Calculated properties

According to DFT (PBEsol), a (001) thin film of thorium digermanide (ThGe$_2$) (about 10 Å thick) has a near-Fermi-level density of states (DOS, window half-width ≈ 0.2 eV) of 0.577 states/eV per atom.